First-principles data

- alpha-arsenic tritelluride, biaxial ε∥ = -0.8%, (100) plane: HSE06+D3 computed direct gap Eg,dir 0.846 eV, total energy per atom referenced to zero strain 0.942 meV atom⁻¹, average in-plane normal stress (+ tensile, − compressive) -0.658 GPa [expt.: unstrained As2Te3 (monoclinic, C2/m): band gap = 1.0 eV (0 K)]
- tetragonal barium lead molybdenum oxide BaPbMo₂O₈ (I4̄): DFT-PBEsol harmonic mean of the directional hole effective masses 2.469 m₀
- CsHTe (P21/m): vdW-DF2 computed bandgap 2.1 eV
- monoclinic Co-Sn compound Co₃Sn₄ (C2/m), FM ordering: DFT-r2SCAN computed bandgap 0.0 eV